Q: What does r²SCAN give for CaMn4Sb12 (Im-3)?
A: The ΔEf is -0.17 eV atom⁻¹.

Q: What does r²SCAN give for Sc2Pd3Ga (P-3m1)?
A: The ΔEf is -0.88 eV atom⁻¹.

Q: What does r²SCAN give for W2Pd9Cu (P4/mmm)?
A: The ΔEf is -0.01 eV atom⁻¹.

Task: estimate the r²SCAN result for YGaO3 (R-3c).
Answer: ΔEf -2.94 eV atom⁻¹

Q: What does r²SCAN give for Rh2NbGe (I4/mmm)?
A: The ΔEf is -0.56 eV atom⁻¹.

Q: What does r2SCAN+rVV10 give for Na3Bi2UTe6 (C2/m)?
A: The ΔEf is -0.81 eV atom⁻¹.

Task: estimate the r2SCAN+rVV10 result for Li2PbTiCl8 (P-1).
Answer: ΔEf -1.81 eV atom⁻¹

Task: estimate the r2SCAN+rVV10 result for selenium (C2/c).
Answer: ΔEf 0.07 eV atom⁻¹
As measured, Se (amorphous, vitreous) has a formation enthalpy of 0.052 eV/atom (298 K).

Q: What does r2SCAN+rVV10 give for Ag3Sb4Te8 (C2/m)?
A: The ΔEf is -0.07 eV atom⁻¹.

Task: estimate the r²SCAN result for Na2Pb2Ge2O7 (P-3).
Answer: ΔEf -1.73 eV atom⁻¹

Task: estimate the r²SCAN result for Nb4InC3 (P63/mmc).
Answer: ΔEf -0.63 eV atom⁻¹

Q: What does r²SCAN give for Sc4MgIn3 (Pmma)?
A: The ΔEf is -0.45 eV atom⁻¹.